Calculated properties

When the (110) facet of tetragonal Ti2NbZn3 (space group P4/mmm) (film thickness 4.0 Å) is calculated with r2SCAN meta-GGA, the mean distance to the nearest neighbour is 2.657 Å, the distance between the film's outermost nuclei is 1.946 Å and the shortest distance between two atoms is 2.632 Å. When the point defect Ta_Ag in chalcopyrite AgInSe2 (on 1 of 8 sublattice sites) is calculated with DFT (PBEsol) (remark: doubtful: the moment doesn't fit the electron count, so bands are partly filled on this k-mesh), the computed gap between filled and empty levels is 0.000 eV. When cubic TaW (space group Fd-3m) is calculated with PET-OMat-S (machine-learned potential), the volume is 17.1 Å³/atom. When the neutral point defect v_Ni (next to 7 Si and 1 V) in trigonal V2CoNi2Si4 (space group P3m1) (36-site supercell, all Δμ = 0 relative to the elemental phases) is calculated with DFT (PBEsol), the defect formation energy is 3.08 eV. We ran DFT-LDA on CsRb4Br5 (space group Immm) and found that its computed smallest direct gap is 3.911 eV. We ran r2SCAN meta-GGA on the neutral point defect Ti_Nb in trigonal TiNbCSn (space group P-3m1) (32 atoms per supercell) and found that its density of states within about 0.4 eV of the Fermi level is 0.483 states/eV per atom. We ran evGW0@r²SCAN on Se substituting for Br in NbBr2I2 (space group Immm) (1 in 12) and found that its computed widest gap near the Fermi level is 1.661 eV and its computed gap between filled and empty levels is 1.661 eV. We ran r2SCAN meta-GGA on the (100) facet of tetragonal HfWO4 (space group P4/nmm) (film thickness 5.3 Å) (remark: doubtful: the cells may differ in a second way, such as a distortion that only some of them made, so their differences needn't come from the stated change) and found that its work function is 3.38 eV. When the (100) surface of AuAg (space group Pmma) (11.9 Å film) is calculated with rev-vdW-DF2, the computed band gap is 0.00 eV. When the neutral point defect V_In (site 2 of 2) in rhombohedral In2Al5P4As3 (space group R3m) (42-site supercell, all Δμ = 0 relative to the elemental phases) is calculated with PET-OMat-S (machine-learned potential), the defect formation energy is 2.27 eV. When the point defect Mg_Cu (next to 3 Ag and 9 Cu) in trigonal Co2AgCu (space group P3m1) (dopant: Mg, 16.7%) is calculated with r2SCAN meta-GGA, the density of states within about 0.4 eV of the Fermi level is 0.646 states/eV per atom, the spin polarisation near the Fermi level is -58.39 %, the net spin moment of the cell is 21.98 μB and the largest spin moment on one atom is 2.041 μB. When cubic BaFeO3 (space group Pm-3m) is calculated with r2SCAN meta-GGA, the density of states within about 0.4 eV of the Fermi level is 0.170 states/eV per atom, the spin polarisation near the Fermi level is 21.54 % and the largest spin moment on one atom is 3.388 μB. We ran r²SCAN+rVV10 on rhombohedral Ni2CuAl2 (space group R3m) and found that its density of states within about 0.4 eV of the Fermi level is 0.528 states/eV per atom. When the (010) facet of double perovskite La2ZnPtO6 (film thickness 11.4 Å) is calculated with HISS (remark: doubtful: it includes the strain energy of another functional's geometry), the surface energy is 1.54 J/m2. We ran PET-MAD-S 1.6 (machine-learned potential) on the point defect Al_Mg (site 3 of 3) in monoclinic Mg5In (space group C2/m) (on 1 of 45 sublattice sites) and found that its substitution energy is 0.18 eV. We ran r²SCAN+D3(BJ) on the (110) facet of orthorhombic TiVO4 (space group C2221) (film thickness 4.6 Å) (remark: doubtful: it includes the strain energy of another functional's geometry) and found that its surface energy is 0.81 J/m2. We ran SOGGA on the (100) facet of tetragonal YPtAu2 (space group I4/mmm) (film thickness 4.1 Å) (remark: doubtful: it includes the strain energy of another functional's geometry) and found that its surface energy is 1.56 J/m2. When the point defect Pt_Fe in CsCl-type FeAl (dopant: Pt, 25%) is calculated with r²SCAN+rVV10 (remark: doubtful: the cells may be in different spin or electronic states, so their differences needn't come from the stated change), the density of states within about 0.4 eV of the Fermi level is 0.672 states/eV per atom, the spin polarisation near the Fermi level is -50.22 %, the net spin moment of the cell is 5.926 μB and the largest spin moment on one atom is 2.198 μB. We ran r2SCAN meta-GGA on Ir substituting for Ag in chalcopyrite AgInS2 (space group I-42d) (1 in 8) and found that its lattice constant a is 5.929 Å, its lattice constant c is 11.06 Å, its mean distance from the doped site to its 4 nearest neighbours is 2.316 Å and its change in volume per atom is -1.242 %. We ran HSE06 hybrid DFT on the (010) facet of orthorhombic Cd2Hg3S3Se2 (space group Imm2) (film thickness 8.5 Å) and found that its computed band gap is 1.61 eV. When the (100) facet of tetragonal Nb3Si2 (space group P4/mbm) (film thickness 13.4 Å) is calculated with HSE06 hybrid DFT (remark: doubtful: it includes the strain energy of another functional's geometry), the surface energy is 2.70 J/m2. We ran WC on hexagonal Zr3Ti3GaBiSb (space group P-6) and found that its density of states within about 0.4 eV of the Fermi level is 0.617 states/eV per atom. When orthorhombic Ru5NiIr5Co (space group Imm2) is calculated with PET-OMat-S (machine-learned potential), the energy of formation is 0.03 eV/atom. We ran PET-OMat-S (machine-learned potential) on monoclinic Nb4Pt (space group C2/m) and found that its volume is 17.6 Å³/atom.